DFT results

MgO [Fm-3m], vacancy of Mg, net spin 2 μB at charge 0 and 1 μB at charge -1
functional: r2SCAN
remark: less sure for a partly filled level; this method missed its lab check
trap level E$_t$ − E$_v$ (-1/0): 0.29 eV
trap depth E$_c$ − E$_t$ (-1/0): 5.40 eV

CH$_3$OH(ads) → CH$_2$OH(ads) + H(ads) on Mo(110) at a CO precoverage of 7.1 nm⁻², 1.12 nm² surface supercell
functional: optB88-vdW//rev-vdW-DF2
remark: not checked against measurements
reaction energy E$_{rxn}$, non-interacting separate adsorbates: 0.09 eV